Calculated properties

When Hf_Lu in LuScCu₂O₂Se₂ [P4mm] (1 of 4 replaced) is calculated with HSE06 hybrid DFT, the calculated widest gap near the Fermi level is 2.031 eV and the calculated gap between filled and empty levels is 0.000 eV. When Sr₅Cu₃ [Fmmm] is calculated with SOGGA11, the density of states within about 0.4 eV of the Fermi level is 0.753 states/eV per atom. When Pb₂Sn₂TeSe₃ [Cm] is calculated with SOGGA11 (remark: doubtful: it includes the strain energy of another functional's geometry), the formation energy is -0.37 eV per atom. We ran r2SCAN+SOC on CaLa₄Y [P4/mmm] and found that its calculated band gap is 0.00 eV.